{"formula": "Nb4VC2N3", "sg": "P-6m2", "case": "Mn substituting for V, 1 in 4", "xc": "PBE", "density of states within about 0.4 eV of the Fermi energy [states/eV per atom]": 0.426, "spin polarization near E_F [%]": -6.67, "net spin magnetic moment per cell [μ_B]": 1.392, "max. atomic spin moment m_s [μ_B]": 0.706}
{"formula": "(10-10)-oriented 2H-aluminum monophosphide surface", "case": "6.7 Å film", "xc": "LAK", "remark": "doubtful: it includes the strain energy of another functional's geometry", "E_surf [J/m2]": 0.95}
{"formula": "Sb3InGa2Se6Te3", "case": "sheet", "xc": "LDA", "remark": "doubtful: it includes the strain energy of another functional's geometry", "enthalpy of formation [eV atom⁻¹]": -0.24}
{"formula": "(001)-oriented cubic elemental iron surface", "sg": "Fd-3m", "case": "4.4 Å film", "xc": "PBE", "magnetization M [μB per atom]": 2.75}
{"formula": "(11-20)-oriented trigonal TiTl2F6 surface", "sg": "P-3m1", "case": "8.8 Å film", "xc": "PBEsol", "E_surf [J/m2]": 0.16}
{"formula": "trigonal VTa5C6", "sg": "P-3m1", "xc": "r2SCAN", "density of states within about 0.4 eV of the Fermi energy [states/eV per atom]": 0.347}
{"formula": "(100)-oriented tetragonal AlGa2PAs2 surface", "sg": "I-4m2", "case": "5.9 Å film", "xc": "revPBE+D3", "electron affinity (EA) [eV]": 4.77}
{"formula": "(110)-oriented half-Heusler PtTiGe surface", "sg": "F-43m", "case": "4.2 Å film", "xc": "LDA", "remark": "doubtful: the gap is so narrow that the bands may be crossed or inverted", "calculated band gap [eV]": 0.04}